Calculated properties

Compound, Symmetry, System, Theory, Remark, Result
YAuIn, P31m, "neutral Y vacancy, 27-atom cell", TASK, -, density of states within about 0.4 eV of the Fermi level 0.412 states/eV per atom
Pd4Cu3Ga, "I4/mmm, no. 139", "C(i)×, cell size N_atoms = 32", PBEsol, -, density of states within about 0.4 eV of the Fermi level 0.363 states/eV per atom
1T-silicon ditelluride, -, "Ni(Si), 1 out of 9", r²SCAN+rVV10, doubtful, density of states within about 0.4 eV of the Fermi level 0.331 states/eV per atom
VSnSe4, "P2/m, no. 10", -, r²SCAN+D3(BJ), -, density of states within about 0.4 eV of the Fermi level 0.518 states/eV per atom; spin polarisation near the Fermi level 58.69 %; largest spin moment on one atom 1.470 μB
TiCu3S4, "P-43m, no. 215", "Cl(S), 1 out of 16", LDA, -, density of states within about 0.4 eV of the Fermi level 0.621 states/eV per atom
CaAu2, "Imma, no. 74", "N(i)×, cell size N_atoms = 24", OFR2, -, density of states within about 0.4 eV of the Fermi level 0.294 states/eV per atom
B2 cobalt monosilicide, -, "Au(Co), 1 out of 16", N12, -, density of states within about 0.4 eV of the Fermi level 0.769 states/eV per atom; spin polarisation near the Fermi level -22.22 %; net spin moment of the cell 5.061 μB; largest spin moment on one atom 0.515 μB
LaCo2Pt3, "Cmmm, no. 65", -, r2SCAN, -, density of states within about 0.4 eV of the Fermi level 0.570 states/eV per atom; spin polarisation near the Fermi level -48.47 %; shear modulus (Hill average) 60.36 GPa; Young's modulus (Hill average) 161.0 GPa; largest spin moment on one atom 2.080 μB; Poisson's ratio (Hill average) 0.334